## FeGeSi (No. 69), under biaxial strain of +3% in the (001) plane
TPSS results
magnetization M: 0.0 Bohr magnetons per atom

## GaAl2F9 (P4/mmm), -1.5% uniaxial strain along [110]
PBE0@PBE results
calculated direct band gap: 8.985 eV

## NbSiC$_{2}$ (No. 156)
r2SCAN meta-GGA results
remark: doubtful: it includes the strain energy of another functional's geometry
formation energy: -0.1 eV atom⁻¹

## CrN (No. 139), under biaxial strain of -2.4% in the (001) plane
PW91 results
magnetization M: 0.0 Bohr magnetons per atom

## MgW (No. 65), under biaxial strain of +0.75% in the (001) plane
DFT (PBEsol) results
unit-cell parameter a: 3.369 Å
lattice constant b: 4.265 Å
lattice constant c: 4.684 Å
crystal density: 10.27 g/cm³
⟨d$_{NN}$⟩: 2.717 Å
shortest center-to-vertex distance in the Mg coordination polyhedron: 2.717 Å

## Zn$_{5}$S$_{4}$Se (No. 119)
r2SCAN meta-GGA results
V/N: 20 Å3/atom

## SnSiP2 (R3m)
GLLB-SC results
calculated energy band gap: 1.2 eV

## Ta2Nb4C3 (P-3m1)
PW91 results
remark: doubtful: it includes the strain energy of another functional's geometry
formation energy: -0.6 eV atom⁻¹